DFT results

1. Te₂Se (space group R3m), isolated sheet, 1L: HSEsol (remark: doubtful) electron affinity (EA) 4.9 eV
2. V6Cr2Mo3In (space group Immm): HSE12s calculated E_gap 0.0 eV
3. Hf₄Cr₂CN₅ (space group P-3m1), neutral C self-interstitial, 48-site supercell, all Δμ = 0 relative to the elemental phases: optB86b-vdW (remark: doubtful: it includes the strain energy of another functional's geometry) formation energy E_f 2.9 eV
4. NbW₂ (010) (space group Cmmm), 13.5 Å slab: DFT-r2SCAN surface energy γ 3.0 J/m^2
5. Hf₂AlN (11-20) (space group R-3m), 7.9 Å slab: DFT-PBEsol surface energy γ 2.2 J/m^2
6. thortveitite-type scandium pyrogermanate (space group C2/m), Sc-site Y, 1/6 substitution: DFT-r2SCAN substitution energy -0.7 eV
7. Hf3TaS7Se (space group P3m1), Cl substituting for S (site 4 of 7), 1 in 28: optB88-vdW (remark: doubtful: it includes the strain energy of another functional's geometry) substitution energy -0.5 eV
8. Ta₇Cr (space group R-3m): HISS density of electronic states g(E) within roughly 0.4 eV on either side of the Fermi level 0.960 states/eV per atom